Simulation summary

| Formula | Symmetry | System | experiment | Functional | Theoretical band gap [eV] |
|---|---|---|---|---|---|
| TaAsBr | R3m | at p = 1 GPa | - | PBE | 0.00 |
| TbIrSi2 | Immm | -1% uniaxial strain along [100] | - | PBE | 0.00 |
| trigonal elemental selenium | - | - | band gap 1.8 eV (298 K) | HSE06@PBE | 1.68 |
| ZrNBr (zirconium nitride bromide) | Pmmn | using the ZrNI cell parameters | - | rVV10 | 1.79 |